DFT results

rev-vdW-DF2 gives an adlayer of Cp on Si-terminated C54-TiSi2(111) (1.82 nm² cell) (remark: not checked against measurements) an average formation energy per adsorbate with respect to CH4 and H2 gases, 0.6 adsorbates/nm² of 5.44 eV, an average formation energy per adsorbate with respect to CH4 and H2 gases, 1.1 adsorbates/nm² of 5.45 eV, an average formation energy per adsorbate with respect to CH4 and H2 gases, 2.2 adsorbates/nm² of 5.46 eV, an average formation energy per adsorbate with respect to CH4 and H2 gases, 3.3 adsorbates/nm² of 5.63 eV, an average formation energy per adsorbate with respect to CH4 and H2 gases, 3.9 adsorbates/nm² of 5.70 eV and an average formation energy per adsorbate with respect to CH4 and H2 gases, 4.4 adsorbates/nm² of 5.80 eV.